DFT results

HSE06 predicts that neutral antisite zinc on the sodium sublattice (Zn_Na) (site 1 of 2) in Na2ZnGeO4 (Pc, no. 7) (32 atoms per supercell) has a calculated widest gap near the Fermi level of 3.888 eV and a calculated gap between filled and empty levels of 0.000 eV.
HSE06 predicts that Rb2SrSn2Se4 (C2/m, no. 12) has a calculated widest gap near the Fermi level of 1.185 eV and a calculated gap between filled and empty levels of 1.185 eV.